DFT results

Compound  Space group  Case  experimental value  Theory  Calculated band gap E<sub>g</sub> [eV]
WS<sub>2</sub> (tungsten disulphide)  #194  (0001) in-plane biaxial strain of +0.8%  unstrained WS2 (2H, P63/mmc): band gap = 1.4 eV (bulk, indirect)  GW (G₀W₀@LDA)  1.4